Simulation summary

Calculations on Ba₂ZnSb₂ in Ibam with HSEsol yield a net moment of 0.00 μB per atom. Calculations on Cs2Au2CdBi2 in C2/m with r2SCANh yield a net moment of 0.00 μB per atom. With r2SCAN+rVV10, we obtain for Sc2Sn2O5 in P2/c a net moment of 0.00 μB per atom. With r²SCAN, we obtain for CaAl₂TaS₆ in P2₁ a net moment of 0.00 μB per atom. With r²SCAN, we obtain for Ir₂SiO₆ in P6₃/mcm (remark: the magnetic order is undecided) a net moment of 0.00 μB per atom. With r2SCAN+U, we obtain for CuCdO₂ in P2₁/c a net moment of 0.25 μB per atom. With r²SCAN, we obtain for Sr₂YSnN₃ in Pnma a net moment of 0.00 μB per atom. Calculations on vanadium(III) fluoride (VF₃) in R3̄c with r2SCAN+U+rVV10 (remark: the magnetic order is undecided) yield a net moment of 0.50 μB per atom. Calculations on CaCdO₂ in R3̄m with r2SCAN+rVV10 yield a net moment of 0.00 μB per atom. With r²SCAN, we obtain for Hf₃Ta₂InGaSi in P2₁/m a net moment of 0.00 μB per atom. With r²SCAN, we obtain for Zn₂HfGeO₆ in P2₁/c a net moment of 0.00 μB per atom. Calculations on Ta7B2 in Cmmm with r²SCAN yield a net moment of 0.00 μB per atom.